At the optB88-vdW//r2SCAN+rVV10 level, Hf(NO3)4 adsorbed on a full inhibitor layer of acetylacetone (enol) (bound by Hacac + NH2* → C5H7O2* + NH3; 3.4 per nm²) on a-Si₃N₄ with an areal density of 4.3 per nm² for NH₂ and 4.3 per nm² for NH (in-plane cell area 1.16 nm²) (remark: not checked against measurements; one patch of a glass that a learned potential made; the slab has a lower form) shows an adsorption energy for molecular (undissociated) adsorption, negative if favorable of -1.70 eV.
According to transition-state theory on PBE0-D3(BJ), the gas-phase reaction BMe2(OEt) → BHMe2 + MeCHO (remark: not checked against measurements) has a base-10 logarithm of the high-pressure limiting rate constant (in s⁻¹) at 200 °C of -11.1, a base-10 logarithm of the high-pressure limiting rate constant (in s⁻¹) at 300 °C of -6.8 and a base-10 logarithm of the high-pressure limiting rate constant (in s⁻¹) at 400 °C of -3.7.
According to transition-state theory on r2SCAN+rVV10, the reaction pyridine → C5H5N* (in which the surface's Si-Si bond parts) on 2×1-reconstructed Si(100) with both atoms of each dimer terminated by one H apiece (1.18 nm² supercell, gas pressure 10 Pa) (remark: this method missed its lab check on sticking probabilities; the product can fall back, so it assumes a further step that takes 1 s) has a log10 of the net rate per site in s⁻¹ at 150 °C, ignoring competing reactions of -13.0, a log10 of the net rate per site in s⁻¹ at 250 °C, ignoring competing reactions of -13.1, a log10 of the net rate per site in s⁻¹ at 350 °C, ignoring competing reactions of -13.1 and a log10 of the net rate per site in s⁻¹ at 450 °C, ignoring competing reactions of -13.1.
According to ωB97M-V//ωB97X-D3(BJ), gaseous Rh(NH2)(OAc) (name: (acetato)(amido)rhodium) (remark: not checked against measurements) has an adiabatic ionization potential of 8.02 eV.
According to HISS, nitrogen incorporated in place of oxygen in an amorphous oxide of In, Ga and Zn in the atomic ratio 3:1:1 (site: O, original bonds: In 2.10/2.18/2.23/2.40 Å, Fermi level: CBM, reference states: ½N₂ and ½O₂) (remark: a learned potential made the glass; not checked against measurements, and a related check on crystals missed; a single hole may be bound too weakly; one site in one model) has a formation energy in charge state 0 of 4.99 eV.
At the r2SCAN+rVV10 level, a rearranged form of amorphous InGaZnO4 with OH, after replacing 5.2 OH per nm² by Cl (1.16 nm² cell) (remark: a rebuilt layer, which a real surface needn't reach; from a provisional projection; one patch of a glass that a learned potential made) shows a mean ICOHP of the intact In–O back bonds before modification, for surface In bonded to 2 Cl of the added atoms of -3.32 eV and an ICOHP_avg,after of retained In–O back bonds for surface In coordinated by 2 added Cl of -3.74 eV.
At the RPBE on rescaled r2SCAN geometries level, a substrate-free layer, 2.22 nm thick, parallel to the (111) plane of iridium (Fm3̄m, No. 225) (10-atomic-layer-thick film) (remark: not checked against measurements) shows an excess energy with respect to bulk at 0 K of 0.170 eV atom⁻¹ and an excess energy normalized by the nominal surface area at 0 K of 2.08 J/m².
According to scalar-relativistic r2SCAN, an isolated neutral I–Bi atom pair (lab energies for I on stationary Bi, classical scattering off the repulsive wall of the lowest electronic state found) (remark: not checked against measurements) has a nuclear stopping cross-section ε_n at an incident energy of 161 eV of 486 eV Å², a nuclear stopping cross-section ε_n at an incident energy of 482 eV of 939 eV Å², a nuclear stopping cross-section ε_n at an incident energy of 1607 eV of 1810 eV Å² and a nuclear stopping cross-section ε_n at an incident energy of 4822 eV of 3010 eV Å².
According to r2SCAN, the Σ3 (112)[1-10] symmetric tilt grain boundary in rock-salt TiN (remark: not checked against measurements) has a γ_GB of 2.389 J/m² and an excess volume per unit interface area of 0.42 Å.
According to ωB97M-V//ωB97X-D3(BJ), the gas-phase dissociation InPhCl2⁺ → InCl2⁺ + Ph (remark: not checked against measurements) has a dissociation energy (T = 0 K) of 1.94 eV.
According to LAK + Boltzmann transport with a constant mean free path, La₂RhSi₃ (P6/mmm, No. 191) (DFT-r2SCAN optimised crystal structure) (remark: the same calculation in r2SCAN missed its lab check) has a normal Hall coefficient at 295 K (low field along a, negative for n-type conduction) of -3.21 ×10⁻¹⁰ m³/C, an ordinary part of the weak-field Hall coefficient at 295 K for H//c (R_H < 0 if electron-like) of 21.3 ×10⁻¹⁰ m³/C and a direction-averaged ordinary low-field Hall coefficient R_H at 295 K (negative for electrons) of 4.95 ×10⁻¹⁰ m³/C.
At the detailed balance with unit sticking on r2SCAN+rVV10//rev-vdW-DF2 level, chd adsorbed on Si-terminated Mo5Si3(110) (chd: 1,3-cyclohexadiene) (remark: the same calculation in rev-vdW-DF2 missed its lab check on binding energies) shows a base-10 logarithm of the desorption rate constant in s⁻¹ at 200 °C of -2.4, a base-10 logarithm of the desorption rate constant in s⁻¹ at 300 °C of 1.2 and a base-10 logarithm of the desorption rate constant in s⁻¹ at 400 °C of 3.7.
According to HSE06 on r2SCAN geometries, an O atom (bonded to 1 Ga and 3 Zn at 1.84 to 2.49 Å) in amorphous In-Ga-Zn oxide (In:Ga:Zn = 2:1:1) (defect-free, quenched sample 3) (remark: such values missed their lab check; a learned potential made the glass) has a nuclear quadrupole coupling constant C_Q of ¹⁷O of 4.48 MHz.
According to PBE0-D3(BJ)//ωB97X-D3(BJ), the gas-phase dissociative electron attachment e⁻ + SnPhCl3 → SnPhCl2⁻ + Cl (remark: not checked against measurements) has a thermochemical threshold at 0 K of 0.51 eV.
At the B2GP-PLYP-D3(BJ)//ωB97X-D3(BJ) level, gas-phase Ta(SH)⁺ production via e⁻ + Ta(SH)₂ → Ta(SH)⁺ + SH + 2e⁻ (remark: not checked against measurements; a ground state's spin is unsure; spin-contaminated) shows a thermochemical threshold at 0 K of 11.15 eV.
At the PBEsol ΔSCF on r2SCAN+rVV10 geometries level, an In atom (in ClIn; bonded to Cl, and to 3 Cu of the surface) of reacted InCl3 (split into ClIn (on Cu) and 2 × Cl (on Cu)) on clean Cu(111) surface (adsorbate coverage of 1.14 per nm²) (remark: not checked against measurements; other products may be lower) shows an In 3d5/2 binding energy shift relative to In bonded to 3 Cl in gas-phase InCl₃, with the work function of the adsorbate-free surface added of -3.93 eV.